Calculated properties

With DFT-r2SCAN, we obtain for Ag(Hf) in monoclinic HfO₂ [P2₁/c] (net spin 1 μB at charge -2 and 0 μB at charge -3) (remark: the host also self-traps holes; such barriers missed their lab check, and real ones can be far lower) a Marcus capture barrier (hole capture at charge -3) of 0.43 eV.